formula	symmetry	experimental value	method	result
rhombohedral LaOF	-	-	r2SCAN	α_V/3 at 300 K (r2SCAN, full QHA) 12.9 ppm/K; r²SCAN fraction of the positive part of CTE(300 K) compensated by modes with γ_i < 0 0.00 %; lowest linear thermal expansion coefficient in any direction at 300 K (r2SCAN) 10.5 ppm/K; largest principal thermal expansion coefficient at 300 K calculated with r2SCAN 15.0 ppm/K; spread of the three axial thermal expansion coefficients at 300 K (r2SCAN) 4.5 ppm/K
MgAl2O4	R-3	MgAl2O4 (cubic, Fd-3m): linear thermal expansion coefficient = 7.6 10⁻⁶/K (298 K)	r2SCAN	α_V/3 at 300 K (r2SCAN, full QHA) 1.1 ppm/K; r²SCAN fraction of the positive part of CTE(300 K) compensated by modes with γ_i < 0 62 %
Li4ZnGa2	R-3m	-	r2SCAN	α_V/3 at 300 K (r2SCAN, full QHA) 36.1 ppm/K; r²SCAN fraction of the positive part of CTE(300 K) compensated by modes with γ_i < 0 0.00 %; Eα² at 300 K (Young's modulus E, mean linear CTE α from r2SCAN) 80.7 J/(m³ K²)
Cr2ZrVO6	R3	-	r2SCAN	α_V/3 at 300 K (r2SCAN, full QHA) 4.9 ppm/K; r²SCAN fraction of the positive part of CTE(300 K) compensated by modes with γ_i < 0 3 %; κ_lat/α_linear (r2SCAN, 300 K) 3.18 MW/m
zinc-blende AlAs	F-43m	linear thermal expansion coefficient = 5.2 10⁻⁶/K (300 K)	r2SCAN	α_V/3 at 300 K (r2SCAN, full QHA) 4.6 ppm/K; r²SCAN fraction of the positive part of CTE(300 K) compensated by modes with γ_i < 0 20 %
BeO	F-43m	BeO (P63mc): linear thermal expansion coefficient = 7.6 10⁻⁶/K (ceramic, 298 to 423 K)	r2SCAN	α_V/3 at 300 K (r2SCAN, full QHA) 4.8 ppm/K; r²SCAN fraction of the positive part of CTE(300 K) compensated by modes with γ_i < 0 0.00 %
PKU-5 (Al4B6O15)	-	-	r2SCAN	α_V/3 at 300 K (r2SCAN, full QHA) 4.1 ppm/K; r²SCAN fraction of the positive part of CTE(300 K) compensated by modes with γ_i < 0 4 %
chernovite-(Y) (YAsO4)	-	-	r2SCAN	α_V/3 at 300 K (r2SCAN, full QHA) 3.9 ppm/K; r²SCAN fraction of the positive part of CTE(300 K) compensated by modes with γ_i < 0 17 %; κ_lat/α_linear (r2SCAN, 300 K) 3.54 MW/m
V4Mn3Al	R3m	-	r2SCAN	α_V/3 at 300 K (r2SCAN, full QHA) 14.4 ppm/K; r²SCAN fraction of the positive part of CTE(300 K) compensated by modes with γ_i < 0 0.00 %
MgBeSiO4	R3	-	r2SCAN	α_V/3 at 300 K (r2SCAN, full QHA) 2.3 ppm/K; r²SCAN fraction of the positive part of CTE(300 K) compensated by modes with γ_i < 0 31 %; r2SCAN-calculated strength of the thermoelastic relaxation at 300 K 0.86 parts per thousand
Eu2Ag6Zn3In8	R-3m	-	r2SCAN	α_V/3 at 300 K (r2SCAN, full QHA) 29.4 ppm/K; r²SCAN fraction of the positive part of CTE(300 K) compensated by modes with γ_i < 0 0.00 %; Eα² at 300 K (Young's modulus E, mean linear CTE α from r2SCAN) 46.3 J/(m³ K²)
ScSbO4	Cmmm	-	r2SCAN	α_V/3 at 300 K (r2SCAN, full QHA) 4.2 ppm/K; r²SCAN fraction of the positive part of CTE(300 K) compensated by modes with γ_i < 0 12 %; κ_lat/α_linear (r2SCAN, 300 K) 8.14 MW/m
AlMoO4	C2/m	-	r2SCAN	α_V/3 at 300 K (r2SCAN, full QHA) 4.5 ppm/K; r²SCAN fraction of the positive part of CTE(300 K) compensated by modes with γ_i < 0 4 %; κ_lat/α_linear (r2SCAN, 300 K) 6.05 MW/m
FeAl4N5	I-4	-	r2SCAN	α_V/3 at 300 K (r2SCAN, full QHA) 3.2 ppm/K; r²SCAN fraction of the positive part of CTE(300 K) compensated by modes with γ_i < 0 1 %; κ_lat/α_linear (r2SCAN, 300 K) 36.33 MW/m
AlSbO4	I41md	-	r2SCAN	α_V/3 at 300 K (r2SCAN, full QHA) 4.7 ppm/K; r²SCAN fraction of the positive part of CTE(300 K) compensated by modes with γ_i < 0 1 %; κ_lat/α_linear (r2SCAN, 300 K) 6.18 MW/m
MnCrN2	P4/mmm	-	r2SCAN	α_V/3 at 300 K (r2SCAN, full QHA) 7.0 ppm/K; r²SCAN fraction of the positive part of CTE(300 K) compensated by modes with γ_i < 0 1 %